Computed values

## Sr4Hf3GeO12 (P-1)
DD-RSH-CAM with spin-orbit coupling results
theoretical band gap: 7.23 eV

## PbGe2O6 (P-31m)
HSE06 results
theoretical band gap: 1.65 eV

## V<sub>16</sub>BiLu<sub>15</sub>O<sub>64</sub> (No. 119)
r²SCAN results
theoretical band gap: 3.06 eV

## Ga<sub>3</sub>Fe<sub>7</sub> (No. 166)
r²SCAN results
theoretical band gap: 0.00 eV

## β-Ge3N4 (P63/m), start: r²SCAN
GW (G0W0@r²SCAN) results
theoretical band gap: 4.13 eV

## ZnCu<sub>2</sub>SiSeS<sub>3</sub> (No. 1)
r²SCAN+rVV10 results
theoretical band gap: 1.81 eV

## In<sub>2</sub>ZnAg<sub>2</sub>S<sub>5</sub> (No. 20)
HSE06 results
theoretical band gap: 1.73 eV

## Th<sub>5</sub>FeSe<sub>4</sub> (No. 12)
r²SCAN results
theoretical band gap: 0.00 eV

## ZrK<sub>2</sub>Te<sub>3</sub> (No. 11)
r²SCAN results
theoretical band gap: 0.92 eV

## ordered GeTe<sub>0.25</sub>Se<sub>0.75</sub> (No. 31)
HSEsol results
theoretical band gap: 0.74 eV

## BeZn<sub>26</sub>O<sub>27</sub> (No. 216)
HSE06 results
theoretical band gap: 2.49 eV

## PdMg<sub>4</sub>Y (No. 63)
r²SCAN+rVV10 results
theoretical band gap: 0.00 eV